Simulation summary

With DFT (LDA), we obtain for the Al$_{5}$Cu$_{2}$Ni$_{2}$Co(110) surface (P4mm) (8.2 Å thin film) (remark: doubtful: it includes the strain energy of another functional's geometry) a surface formation energy of 1.89 J m-2.
With DFT-PBEsol, we obtain for the InCuAgY(110) surface (F-43m) (7.1 Å thin film) a surface formation energy of 1.24 J m-2.
Calculations on the Zn$_{2}$MgS$_{3}$(100) surface (Cmc2$_{1}$) (11.6 Å thin film) with DFT-r2SCAN yield a surface formation energy of 0.49 J m-2.
With DFT-r2SCAN, we obtain for the (101) surface of MgSc2Pd3 (P4/mmm) (9.3 Å film) a surface formation energy of 1.65 J m-2.
Calculations on the Hg$_{3}$MgTe$_{4}$(11-20) surface (R3m) (6.9 Å thin film) with HSEsol (remark: doubtful: it includes the strain energy of another functional's geometry) yield a surface formation energy of 0.25 J m-2.
With vdW-DF, we obtain for the (10-10) surface of Sc2Rh4ZnSn (R-3m) (3.8 Å film) (remark: doubtful: it includes the strain energy of another functional's geometry) a surface formation energy of 1.68 J m-2.
Calculations on the PtCaAs(11-20) surface (P-6m2) (4.2 Å thin film) with DFT-r2SCAN yield a surface formation energy of 0.90 J m-2.
With GAM, we obtain for the ZnCd$_{2}$Se$_{3}$(110) surface (Cmc2$_{1}$) (4.1 Å thin film) (remark: doubtful: it includes the strain energy of another functional's geometry) a surface formation energy of 0.18 J m-2.
Calculations on the NbZr$_{3}$N$_{3}$(001) surface (Cmcm) (9.2 Å thin film) with DFT-PBEsol yield a surface formation energy of 1.75 J m-2.
With r2SCAN+D3(BJ)-ATM+SOC, we obtain for the RhCa$_{2}$(111) surface (Fm-3m) (15.7 Å thin film) a surface formation energy of 0.69 J m-2.
Calculations on the ZnHgTe$_{2}$(100) surface (Pna2$_{1}$) (7.7 Å thin film) with r2SCAN+rVV10 yield a surface formation energy of 0.29 J m-2.
Calculations on the (100) surface of Sr3SiO (Pnma) (10.6 Å film) with r2SCAN+rVV10 yield a surface formation energy of 0.76 J m-2.
Calculations on the AgPd$_{3}$Ti$_{2}$(110) surface (P4/mmm) (8.0 Å thin film) with EAM (force field) yield a surface formation energy of 1.42 J m-2.
With DFT-r2SCAN, we obtain for the ScLiSi$_{2}$O$_{6}$ pyroxene(001) surface (C2/c) (10.1 Å thin film) a surface formation energy of 1.43 J m-2.
Calculations on the Co$_{2}$MgB$_{2}$(100) surface (I4/mmm) (6.9 Å thin film) with DFT (LDA) (remark: doubtful: it includes the strain energy of another functional's geometry) yield a surface formation energy of 2.93 J m-2.
With DFT-r2SCAN, we obtain for the (001) surface of NbPt2Pd6 (C2/m) (5.9 Å film) a surface formation energy of 1.60 J m-2.
With r2SCAN+D3(BJ)-ATM, we obtain for the Sn$_{4}$Ti$_{7}$(10-11) surface (R-3m) (4.8 Å thin film) a surface formation energy of 1.78 J m-2.
With AM05, we obtain for the (010) surface of Y2CoMnO6 (P21/c) (11.1 Å film) (remark: doubtful: it includes the strain energy of another functional's geometry) a surface formation energy of 1.40 J m-2.
With DFT-PBEsol, we obtain for the Bi$_{2}$Sr$_{2}$O$_{2}$Te$_{3}$(010) surface (C2/m) (8.5 Å thin film) a surface formation energy of 0.53 J m-2.
Calculations on the Al$_{3}$V$_{5}$(100) surface (I-4m2) (7.4 Å thin film) with DFT-PBEsol yield a surface formation energy of 2.40 J m-2.
Calculations on the (11-20) surface of RbCrSe2 (R3m) (5.7 Å film) with PET-OMat-S (machine-learned potential) yield a surface formation energy of 0.35 J m-2.
Calculations on the Mo$_{8}$V$_{3}$(100) surface (C2/m) (4.7 Å thin film) with SevenNet-l3i5 (machine-learned potential) yield a surface formation energy of 2.62 J m-2.
With DFT (LDA), we obtain for the CuNi$_{5}$(101) surface (P4/mmm) (9.6 Å thin film) (remark: doubtful: it includes the strain energy of another functional's geometry) a surface formation energy of 2.71 J m-2.
With DFT-HSE06, we obtain for the Al$_{4}$PAs$_{3}$(11-20) surface (P3m1) (7.9 Å thin film) a surface formation energy of 0.75 J m-2.